First-principles data

r2SCAN+D3(BJ) gives trigonal Br2Ce2Ge (P-3m1) a density of states within about 0.2 eV of the Fermi energy of 2.284 states/eV per atom, a degree of spin polarisation around EF of 97.32 % and a max. atomic spin moment ms of 0.921 μB.